DFT results

Within DFT-PBEsol, SnGeSi12 (space group R3m) is found to have a volume of 21.1 Å³/atom.

In experiments on unstrained WSe2 (2H, P63/mmc), the smallest direct gap is 1.78 eV (single crystal, 117 K, A exciton series limit, n = 2 to 5, thickness above 200 nm, exciton absorption series). Within PBE+D3(BJ), 2H-WSe2 (space group P63/mmc) (-2.25% biaxial strain in the (0001) plane, other dimensions held) is found to have a computed minimum direct energy gap of 1.677 eV.

WMo (space group Cmme) was studied in DFT-PBE, where its volume equals 16.0 Å³/atom.

Zn3CdSeTe3 (space group Pmm2) was studied in Stillinger-Weber (force field), where its B0 equals 54 GPa.

Within DFT-r2SCAN, Al3ScN4 (space group Pm-3m) is found to have a volume of 9.2 Å³/atom.

Sn5MgO6 (space group Pm) (P = 5 GPa) was studied in r2SCAN+D3(BJ), where its longest center-to-vertex distance in the Mg coordination polyhedron equals 2.001 Å and its dilatation ΔV/V equals -11.20 %.

Within EAM (force field), TiCuAl2 (space group P4/mmm) (remark: doubtful: it relaxed to a cell whose proportions differ from the given one's by over 8%; without LO-TO splitting) is found to have a highest Γ-point phonon frequency of 301 cm^-1.

Within vdW-DF-C09, iridium(IV) oxide (IrO2) (space group Pa-3) (remark: doubtful) is found to have a N(E) within ~0.4 eV of EF of 0.607 states/eV per atom.